DFT results

Crystal, Symmetry, Case, Theory, Result, measured
copper antimony ditelluride, Pnma, "temperature: 600, bands: hse06, carriers: electrons, doping: 19", phonons at Γ and the response to a field (r2SCAN+rVV10), "static permittivity, as AMSET was given it 37.6; polar phonon's effective energy 12 meV", -
Nb2BSe, P6_3/mmc, -, r2SCAN meta-GGA, ratio of the second-greatest to the greatest of the three principal plasma energies 1; share of sunlight that a flat surface absorbs 46 %; transmittance of daylight through a film 10 nm thick 36 %; plasmonic quality −ε1/ε2 at 633 nm 0.03; reflectance at 633 nm 47 %; contrast of the reflectance between polarisations at 633 nm 6 points, -
O3-VNaO2, -, -, HSE06 hybrid DFT, calculated least direct gap 3.01 eV, -
HfZrO4, P4/nbm, -, r2SCAN meta-GGA, density 8.33 g/cm³; cohesive energy 7.63 eV/atom, -
Ba3LaSi4, Pmm2, -, r2SCAN meta-GGA, volume 30 Å³/atom, -
Al2SiO5, Pnnm, temperature: 300, Boltzmann equation in r2SCAN, "mean lattice thermal conductivity at 300 K by the Boltzmann equation in r2SCAN 11.90 W/(m K); lattice thermal conductivity in r2SCAN at 300 K in the worst direction 7.80 W/(m K); ratio of the best direction's lattice thermal conductivity to the worst's at 300 K by the Boltzmann equation in r2SCAN 1.91; mean width of the phonons, as a share of their frequency, at 300 K by the Boltzmann equation in r2SCAN 1.75 %; share of the lattice thermal conductivity that is tunnelling between modes at 300 K by the Boltzmann equation in r2SCAN 6.71 %", "thermal conductivity = 11 W/(m K) (andalusite, 273 K)"
ScCo4In, F-43m, (100) surface, r2SCAN meta-GGA, surface energy 1.9 J/m2, -
AlLaN2, P2_1/c, -, HSE06 hybrid DFT, "electronic permittivity 5.79; lowest optical vibration at Γ 64 cm⁻¹; highest vibration at Γ, with the longitudinal shift 858 cm⁻¹", -